Relaxed structures from a DFT study of the aqueous cleavage of the Ge-O bond of Ge(OH)-OGeOH (a cluster model of GeO) by H2O2 (keeping its O-O bond); 3 further explicit waters

They can include metastable forms and fragments. Learned potentials proposed many of the starting structures.

The reactants' complex (2 Ge, 10 H and 8 O atoms, singlet), relaxed in B3LYP-D4 in a continuum of water:
20
pbc="F F F"
O 2.012 -2.668 -0.934
Ge 1.017 -3.535 0.322
O -0.484 -2.463 0.339
Ge -1.253 -1.2 -0.735
O 0.356 -0.48 -1.297
O 1.604 0.529 0.889
O 0.456 1.071 1.569
O -0.436 -1.129 2.809
O -0.16 1.855 -2.61
O -1.174 2.499 -0.158
H 1.583 -1.837 -1.24
H 0.219 0.305 -1.891
H 1.206 0.156 0.056
H 0.088 0.282 2.064
H -1.316 -1.055 3.21
H -0.554 -1.718 2.03
H -0.572 2.19 -1.773
H -0.891 1.787 -3.243
H -1.096 3.422 0.127
H -0.608 1.988 0.467

The products' complex (2 Ge, 10 H and 8 O atoms, singlet), relaxed in B3LYP-D4 in a continuum of water:
20
pbc="F F F"
O -0.386 -0.22 -4.019
Ge -0.984 -1.908 -3.87
O -0.989 -2 -2.012
Ge 1.42 0.721 -0.683
O 0.33 1.448 -2.011
O -0.436 2.45 0.653
O 0.935 1.973 0.714
O -0.175 -0.447 -0.069
O 0.406 -1.619 2.234
O 1.209 0.807 3.175
H -0.166 0.33 -3.216
H -0.442 1.896 -1.622
H -0.949 1.67 0.935
H 1.116 1.294 2.317
H -0.492 -1.071 -0.794
H 0.005 -0.977 0.765
H 0.669 -0.779 2.693
H -0.368 -1.945 2.718
H -1.296 -2.865 -1.692
H 0.594 1.243 3.783

An intermediate (2 Ge, 10 H and 8 O atoms, singlet), relaxed in B3LYP-D4 in a continuum of water:
20
pbc="F F F"
O 1.259 -0.592 2.14
Ge 0.118 -0.508 3.631
O -1.063 0.598 2.875
Ge -1.356 1.8 1.491
O 0.642 1.581 0.734
O -2.323 0.938 -0.955
O -1.976 0.368 0.338
O 0.986 -1.442 -2.215
O -0.322 -1.798 0.122
O 0.249 1.121 -1.884
H 2.099 -1.05 2.317
H 0.604 1.432 -0.252
H -1.442 1.005 -1.404
H -0.974 -1.054 0.138
H 0.547 1.73 -2.577
H 0.497 -1.669 -1.376
H 0.52 -1.917 -2.919
H 0.331 -1.516 0.796
H 1.035 0.761 1.14
H 0.571 0.213 -2.139

An intermediate (2 Ge, 10 H and 8 O atoms, singlet), relaxed in B3LYP-D4 in a continuum of water:
20
pbc="F F F"
O -1.009 3.136 -0.377
Ge -2.214 1.827 -0.108
O -1.125 0.815 1.071
Ge 0.769 1.121 1.953
O 1.335 2.009 0.41
O 1.357 0.147 -1.705
O 2.097 -0.952 -1.136
O -1.068 -1.861 0.722
O 1.268 -0.643 1.367
O -0.987 -1.135 -1.939
H -0.093 2.884 -0.077
H 1.366 1.411 -0.372
H 0.449 -0.252 -1.839
H 1.857 -0.884 -0.163
H -0.143 -1.652 1.009
H -1.339 -2.662 1.195
H 1.776 -1.095 2.06
H -1.388 -0.139 1.106
H -1.132 -1.462 -1.02
H -1.775 -0.614 -2.156

An intermediate (2 Ge, 10 H and 8 O atoms, singlet), relaxed in B3LYP-D4 in a continuum of water:
20
pbc="F F F"
O -0.903 2.028 -2.269
Ge 0.845 1.393 -2.356
O 0.986 0.972 -0.613
Ge 0.095 1.622 0.927
O -1.22 -0.022 0.959
O 0.296 -2.237 1.219
O 0.988 -1.927 2.448
O 2.214 -1.457 -0.421
O 1.26 0.677 2.088
O -2.657 0.204 -1.25
H -1.201 2.373 -3.128
H -1.813 -0.013 0.148
H -0.739 -0.896 0.982
H 1.102 -0.927 2.381
H 1.011 -2.089 0.527
H 2.224 -1.811 -1.323
H 1.296 1.128 2.947
H 1.829 -0.545 -0.505
H -3.519 0.62 -1.095
H -2.094 0.907 -1.664

A reactant or product on its own (1 Ge, 2 H and 3 O atoms, singlet), relaxed in B3LYP-D4 in a continuum of water:
6
pbc="F F F"
O 0.48 0.902 0.727
O 1.042 -0.428 0.601
Ge 0.304 -1.503 -0.758
O -0.94 -0.32 -1.332
H 0.004 0.842 1.575
H -0.889 0.507 -0.812
